Simulation summary

Y2CrZrO6 (P21/c, #14) / DFT-r2SCAN / energy of formation -3.34 eV per atom
Mo3BN6 (Cmc21), no spin / DFT-r2SCAN / energy of formation -0.19 eV per atom
Sr2Y2O5 (P21/m, #11) / DFT-r2SCAN / energy of formation -3.45 eV per atom
MgFe3O4 (P2/m, #10) / r²SCAN+U / energy of formation -1.81 eV per atom